Simulation summary

We ran PET-MAD (a learned potential) on B hopping along Si²⁺-O-Si⁴⁺ at a rough Si(001)/SiO2 interface (across 27: Si-O-Si 160°) at +0.4% strain and found that its energy change ΔE of the diffusion jump is 1.00 eV and its activation barrier Ea for the diffusion jump is 1.51 eV.
We ran PET-MAD (a learned potential) on O hopping along Si³⁺-Si³⁺-O at a Si(110)/SiO2 interface, model H (entry 10: Si-Si 2.32 Å, Si-O-Si 122°) and found that its energy change ΔE of the diffusion jump is 6.49 eV and its activation barrier Ea for the diffusion jump is 7.18 eV.